Computed values

the reaction SiH4* → SiH3* + H* on Co/Si-terminated CoSi(100) precovered with 3.2 Me-amd per nm², 1.56 nm² cell, Me-amd: N,N'-dimethylacetamidinate by harmonic transition-state theory on optB88-vdW//rev-vdW-DF2 (remark: the same calculation in rev-vdW-DF2 missed its lab check on clean surfaces' barriers; the layer rearranges into a lower form than its reference; the layer has a lower arrangement that the search missed) -> log10 of the backward rate constant in site⁻¹ s⁻¹ at 300 °C and unit coverages 7.2
amorphous In-Ga oxide (In:Ga = 1:2), Ga atom (bonded to 4 O; 3.84 Å from the defect) at an O vacancy holding one H (charge -1; as H on metal; the missing O was bonded to 3 Ga; nearest metals Ga at 1.6 Å, In at 2.2 Å, Ga at 2.3 Å, Ga at 2.9 Å and Ga at 3.4 Å) by r²SCAN (remark: not checked against measurements; a learned potential made the glass; metals trap two of the electrons, and in HSE06 such forms are almost never as stable as charge +1; without the cell's charged background, about 0.2 eV higher per unit of positive charge; with the core hole its sign may differ) -> Ga 1s binding energy shift without final-state effects, relative to the Ga average in the defect-free film -0.31 eV, Ga 1s BE shift (initial state only, same atom, defective minus pristine) -0.23 eV
diamond-cubic Ge (space group Fd-3m), Co on Ge's site, at the measured lattice, charge 0, spin 1/2, about C3v symmetry, nucleus: Ge with 1 Co at 2.35 Å and 3 Ge at 2.45 Å, 2.35 Å from the atom with the most spin by DD-PBE0 on HSE06 geometries (remark: may be spin-contaminated; the isotropic part lacks core polarization) -> a_iso(⁷³Ge) -46.7 MHz, anisotropic ⁷³Ge hyperfine coupling constant b (A∥ = a + 2b) -1.09 MHz
H-substituted hexagonal MoSi₂(10-11) (one Mo site, 2.4 Å below the Si-terminated surface), H sits at the side of the vacancy, whose formation is included by rev-vdW-DF2 (remark: this method missed its lab check on pure metals) -> E_f(H_Mo) with μ_H = ½ E(H₂, g) and μ_Mo from bulk Mo 2.95 eV, solute segregation energy (zero at the corresponding site 4.6 Å deep, negative where this site is more stable) -0.49 eV
MgO (space group Fm-3m), Rh on Mg's site, net spin 1 μB at charge 0 and 2 μB at charge -1 by HISS (remark: such values missed their lab check) -> vertical emission energy for radiative electron capture at charge state 0 1.01 eV, vertical electron photoionization energy of the defect in charge state -1 4.39 eV, vertical emission energy for radiative capture of a hole by the defect in charge state -1 3.42 eV, optical ionization energy (vertical) for hole detrapping from charge 0 6.81 eV
α-cristobalite SiO₂(101) with a single-silanol density of 4.9 nm⁻², band of the antisymmetric Mo-Cl stretch of Cl bonded to Mo (the higher in wavenumber of 2 such; one mode per cell) at the reacting site before the step O-MoCl4* + AlEt3 → O-MoEtCl3* + AlEt2Cl (earlier: MoCl5 binds at O-H and loses Cl as HCl), 1.6 nm² cell by r²SCAN+rVV10 -> average length of the stretching bonds 2.246 Å, Cartesian harmonic force constant k coupling the two atoms along their bond 14.7 eV/Å²
non-crystalline In–Ga–Zn oxide with [In]:[Ga]:[Zn] = 1:4:1, Ga atom (bonded to 4 O; 2.31 Å from the defect) at interstitial H (charge +1; as a hydroxyl; nearest metals Ga at 2.3 Å, Zn at 2.3 Å, Ga at 2.4 Å, Ga at 2.5 Å and In at 2.8 Å) by HSE06 on r²SCAN geometries (remark: such values missed their lab check; a learned potential made the glass) -> ⁷¹Ga quadrupolar coupling constant C_Q -15.2 MHz
hexagonal tantalum diboride (TaB₂) (space group P6/mmm, no. 191), interstitial Re by PBEsol on r²SCAN geometries (remark: not checked against measurements; it pushes an atom of B off its site) -> E_sol(Re) vs. bulk Re 8.63 eV
Si₂H₆* dissociation into SiH₃SiH₂* and H* on Si-terminated TaSi₂(10-12) with 6.5 preadsorbed I atoms per nm², 1.53 nm² cell by RPBE//rev-vdW-DF2 (remark: the surface itself rearranges; an adsorbed state may be short-lived; the layer rearranges into a higher form than its reference, and a lower one may exist; the search may have missed a lower arrangement of the layer) -> reverse barrier height, Eb,rev, from products at infinite separation on the surface 0.27 eV
exchange reaction SnHCl(g) + SiH₄(g) → SnH₂(g) + SiH₃Cl(g) by PW6B95-D3(BJ)//ωB97X-D3(BJ) (remark: not checked against measurements) -> enthalpy of the singlet transition state relative to the separated reactants at 298 K 60.0 kJ mol⁻¹
adsorbate-free Cu(100) surface, ordered monolayer of the phosphonic acid C11H26NO3P (R-PO(OH)2 → RPO3H* + ½ H2, R = 11-aminoundecyl), 3.94 molecules per nm², 1 per cell by rev-vdW-DF2 (remark: this kind of calculation missed its lab check; such changes were mostly too negative) -> work function change upon coating -2.37 eV
N on O's site with added H near the interface of amorphous Al2O3 on amorphous InGaZnO4, 2.7 Å into the amorphous Al2O3 from interface 1 by HSE (remark: one site in one model; the passivant doesn't stay bonded at the defect; includes a wider rearrangement of the stack; an unsure charge correction; its depth differs with its charge; this method missed its lab check) -> ε(+6/+5) − E_VBM, a-InGaZnO₄ 1.11 eV, ε(+5/0) − E_VBM, a-InGaZnO₄ 1.88 eV
gallium(III) arsenide (GaAs), substitutional Pt on the Ga site, charge 0, spin 3/2, about Td symmetry, nucleus: As with 4 Ga at 2.45 to 2.46 Å, 10.12 Å from the atom with the most spin, mean of 12 alike by PBEsol on HSE06 geometries (remark: the ground state is unsure; the isotropic part lacks core polarization; in a test radical the isotropic part was over 25% off the all-electron value) -> A_iso(⁷⁵As) 5.05 MHz, axial hyperfine interaction parameter b for ⁷⁵As (where A∥ = a + 2b) 0.88 MHz
freestanding (111)-oriented Hf₀.₅Zr₀.₅O₂ thin film 6 cation layers thick, cut from the ferroelectric orthorhombic Pca2_1 phase, polar axis c, Hf and Zr in alternate planes, 1×2 cell, with 2 × (OH⁻ added on the positive face and H⁺ added on the negative face), doped with 2 Y for Hf and 1 O vacancy per 91 Å² cell, dopants in the middle layers by r²SCAN+rVV10 (remark: not checked against measurements) -> layer-resolved mean bond-vector change on doping, cation layer 1 from the positive polar surface 0.02 Å, layer-resolved mean bond-vector change on doping, cation layer 2 from the positive polar surface 0.04 Å, layer-resolved mean bond-vector change on doping, cation layer 3 from the positive polar surface 0.16 Å, layer-resolved mean bond-vector change on doping, cation layer 4 from the positive polar surface 0.19 Å, layer-resolved mean bond-vector change on doping, cation layer 5 from the positive polar surface 0.05 Å, layer-resolved mean bond-vector change on doping, cation layer 6 from the positive polar surface 0.02 Å
the reaction Rh(acac)(CO)2* → Rh(CO)2* + acac* on Rh(111) precovered with 11.4 Al per nm², 1.57 nm² cell, acac: acetylacetonate by harmonic transition-state theory on optB88-vdW//rev-vdW-DF2 (remark: the same calculation in rev-vdW-DF2 missed its lab check on clean surfaces' barriers; the layer has a lower arrangement that the search missed; the barrier may be far too high, as the path may not begin at the reactant's lowest pose; the surface itself rearranges; the layer rearranges into a higher form than its reference, and a lower one may exist; the search may have missed a lower arrangement of the layer; may be too fast, as any rise to the separated fragments isn't counted) -> common logarithm of the reaction probability per molecule striking the surface from the gas at 300 °C 0.0
monoclinic HfO2 (space group P21/c), Y on Hf's site next to interstitial H, charge -1, spin 1/2, about C1 symmetry, nucleus: Hf with 7 O at 2.05 to 2.23 Å, 3.34 Å from the atom with the most spin by DD-PBE0 on HSE06 geometries (remark: this charge is never the stable one) -> net unpaired spin inside the atomic Voronoi polyhedron 0.032 electrons